HSE06 run on intermetallic CuZn3Ga (Cmcm, no. 63), (0 1 0) face, 5.7 Å film finished: work function Φ = 3.93 eV
r2SCAN+SOC run on intermetallic CaPdAgZn (R3m, no. 160), (11-20) face, 8.8 Å film finished: work function Φ = 3.79 eV
PBEsol run on Fr3As (P63/mmc), (0001) surface, 22.7 Å film (remark: doubtful) finished: work function Φ = 1.74 eV
PBEsol run on CaPdZn2Ge (Imm2), (100) surface, 4.1 Å film finished: work function Φ = 3.93 eV
r2SCAN run on intermetallic CaPt2In (P63/mmc, no. 194), (10-10) face, 11.8 Å film finished: work function Φ = 3.73 eV
PBEsol run on Pd6Ge2As (P-62m), (10-10) surface, 5.9 Å film finished: work function Φ = 4.74 eV
PBEsol run on intermetallic Mg5In6Ga (Immm, no. 71), (0 0 1) face, 6.7 Å film finished: work function Φ = 4.00 eV
WC run on Pt2PdNi3 (P3m1), (11-20) surface, 4.0 Å film finished: work function Φ = 4.76 eV
r2SCAN run on Au5Cu4Ge (P4/mmm), (110) surface, 8.8 Å film finished: work function Φ = 4.92 eV
HSE12s run on Sc2ZrN3 (scandium zirconium nitride) (Immm, no. 71), (0 0 1) face, 19.1 Å film finished: work function Φ = 2.12 eV
PBEsol run on Pd8AuSn6 (R-3), (0001) surface, 10.9 Å film finished: work function Φ = 4.53 eV
optPBE-vdW run on intermetallic RuIr2Co (P4/mmm, no. 123), (1 1 0) face, 5.7 Å film finished: work function Φ = 5.36 eV
BLYP run on BaPtAuBi2 (P21/m), (100) surface, 10.0 Å film finished: work function Φ = 3.35 eV
TM run on Mg4AgIn5, (110) film, about 9 Å thick, with Sn for the outermost In finished: work function Φ = 3.95 eV
HSE06 run on Z phase (CrNbN), (1 1 0) face, 10.6 Å film finished: work function Φ = 3.68 eV
r2SCAN+D3(BJ) run on Nb3PdS6 (niobium palladium sulfide) (R-3, no. 148), (11-20) face, 11.6 Å film finished: work function Φ = 5.35 eV
BEEF-vdW run on TaCo6Si6 (tantalum cobalt silicide) (P6/mmm, no. 191), (10-11) face, 10.9 Å film finished: work function Φ = 5.20 eV
PBEsol run on Rh2Si (rhodium silicide) (Pnma, no. 62), (1 0 0) face, 5.4 Å film finished: work function Φ = 4.51 eV
TASK run on SrPdSb (strontium palladium antimonide) (I41md, no. 109), (1 0 0) face, 9.0 Å film finished: work function Φ = 3.10 eV
rMS-RPBEl run on InGe6Te8 (R-3, no. 148), two-dimensional crystal, 2 layers finished: work function Φ = 4.86 eV
HSE06 run on W5As4 (tungsten arsenide) (I4/m, no. 87), (1 1 0) face, 13.6 Å film finished: work function Φ = 4.13 eV
r2SCAN run on Ti3Se4 (titanium selenide) (C2/m, no. 12), (1 1 0) face, 16.6 Å film finished: work function Φ = 4.56 eV
PBEsol run on Fe3N2 (iron nitride) (Pnma, no. 62), (1 0 0) face, 11.4 Å film (remark: doubtful) finished: work function Φ = 4.46 eV
HISS run on SnNb4C2S (P-6m2, no. 187), (11-20) face, 8.1 Å film finished: work function Φ = 3.91 eV